Computed values

| formula | symmetry | theory | result | experiment |
|---|---|---|---|---|
| PSn3Zr5 | P63/mcm, #193 | r2SCAN meta-GGA | mass density 7.34 g/cm^3; energy above the convex hull of competing phases -72 meV/atom; atomization energy per atom 5.55 eV/atom; total DOS at the Fermi energy 0.42 per eV per atom | - |
| Al4Fe8Y | I4/mmm, #139 | r2SCAN meta-GGA | mass density 5.87 g/cm^3; energy above the convex hull of competing phases 80 meV/atom; atomization energy per atom 4.47 eV/atom; total DOS at the Fermi energy 0.60 per eV per atom | - |
| N-melilite (N4O3Si3Y2) | - | r2SCAN meta-GGA | mass density 4.30 g/cm^3; energy above the convex hull of competing phases 26 meV/atom; atomization energy per atom 6.50 eV/atom | - |
| tetradymite-type SSb2Te2 | - | r2SCAN meta-GGA | mass density 5.65 g/cm^3; energy above the convex hull of competing phases 4 meV/atom; atomization energy per atom 2.70 eV/atom | - |
| beta-SnS | Cmcm | r²SCAN+rVV10 | mass density 5.25 g/cm^3; energy above the convex hull of competing phases 23 meV/atom; atomization energy per atom 3.77 eV/atom | SnS (Pnma): cohesive energy 682 kJ/mol (heats of formation); SnS (orthorhombic, Pnma): density 5.2 g/cm³ |
| half-Heusler RhScTe | - | r²SCAN+rVV10 | mass density 7.47 g/cm^3; energy above the convex hull of competing phases -77 meV/atom; atomization energy per atom 5.35 eV/atom | - |
| Hf3Ni3Sb4 | I-43d | DFT (PBEsol) | mass density 10.99 g/cm^3; energy above the convex hull of competing phases -9 meV/atom | - |
| HfO2 | Pbcn | r²SCAN+rVV10 | mass density 9.59 g/cm^3; energy above the convex hull of competing phases 36 meV/atom; atomization energy per atom 7.96 eV/atom | HfO2 (phase not stated): density 10.1 g/cm³, cohesive energy 7.815 eV per atom (heats of formation) |
| TbCo4Ga | P6/mmm | r2SCAN meta-GGA | mass density 8.98 g/cm^3; energy above the convex hull of competing phases 15 meV/atom; total DOS at the Fermi energy 0.68 per eV per atom | - |
| ScPt2In2 | Pmmn | r²SCAN+rVV10 | mass density 11.10 g/cm^3; energy above the convex hull of competing phases 20 meV/atom; atomization energy per atom 5.22 eV/atom; total DOS at the Fermi energy 0.46 per eV per atom | - |
| FeLi4O12SbTe2 | P1, #1 | r2SCAN meta-GGA | mass density 5.39 g/cm^3; energy above the convex hull of competing phases 23 meV/atom; atomization energy per atom 4.24 eV/atom | - |
| alpha-quartz germanium oxide | - | r2SCAN meta-GGA | mass density 4.25 g/cm^3; energy above the convex hull of competing phases 58 meV/atom; atomization energy per atom 4.95 eV/atom | density 4.21 g/cm³ (trigonal), cohesive energy 4.9094 eV per atom (hexagonal, 0 K) |
| apatite-type strontium chlorovanadate | - | r2SCAN meta-GGA | mass density 4.12 g/cm^3; energy above the convex hull of competing phases -14 meV/atom; atomization energy per atom 5.92 eV/atom | - |
| zircon-type ZrSiO4 | - | r²SCAN+rVV10 | mass density 4.66 g/cm^3; energy above the convex hull of competing phases -51 meV/atom; atomization energy per atom 7.18 eV/atom | density 4.56 g/cm³ (zircon) |
| Li4NiO7Si2 | Cc, #9 | r²SCAN+U | mass density 3.02 g/cm^3; energy above the convex hull of competing phases 36 meV/atom | - |
| EuGeNa2S4 | I-42m, #121 | r2SCAN meta-GGA | mass density 3.49 g/cm^3; energy above the convex hull of competing phases 70 meV/atom; atomization energy per atom 3.82 eV/atom | - |
| rock-salt YN | Fm-3m | r2SCAN meta-GGA | mass density 5.82 g/cm^3; energy above the convex hull of competing phases -335 meV/atom; atomization energy per atom 6.42 eV/atom | density 5.89 g/cm³ (X-ray density), cohesive energy 1197 kJ/mol (heats of formation) |
| Fe4Si2Tb | Pnnm, #58 | r2SCAN meta-GGA | mass density 7.30 g/cm^3; energy above the convex hull of competing phases 30 meV/atom; total DOS at the Fermi energy 0.43 per eV per atom | - |
| ZnAlSbTe | R3m | r²SCAN+rVV10 | mass density 4.95 g/cm^3; energy above the convex hull of competing phases 9 meV/atom; atomization energy per atom 3.06 eV/atom | - |
| Zr3Fe2Si3 | Cmcm | r2SCAN meta-GGA | mass density 6.10 g/cm^3; energy above the convex hull of competing phases 27 meV/atom; atomization energy per atom 5.80 eV/atom; total DOS at the Fermi energy 0.41 per eV per atom | - |
| Cu3In | P63/mmc | DFT (PBEsol) | mass density 9.31 g/cm^3; energy above the convex hull of competing phases 18 meV/atom; total DOS at the Fermi energy 0.33 per eV per atom | - |
| Li2CrO4 (lithium chromate) | Pmn21, #31 | r2SCAN meta-GGA | mass density 2.46 g/cm^3; energy above the convex hull of competing phases 20 meV/atom; atomization energy per atom 4.69 eV/atom | Li2CrO4 (phenacite structure, R-3): density 2.426 g/cm³ |
| GaO3Si | P-31m, #162 | r2SCAN meta-GGA | mass density 4.21 g/cm^3; energy above the convex hull of competing phases 236 meV/atom; atomization energy per atom 5.46 eV/atom | - |
| Cd3Se4Zn | I-42m, #121 | r2SCAN meta-GGA | mass density 5.50 g/cm^3; energy above the convex hull of competing phases 5 meV/atom; atomization energy per atom 2.63 eV/atom | - |